First-principles data

Formula, Space group, Case, Functional, net magnetization [μB/atom]
orthorhombic MnCo₅Ga₆, "Cmmm, No. 65", cell parameters taken from MnCo₅Al₆, GGA-PBEsol, 0.06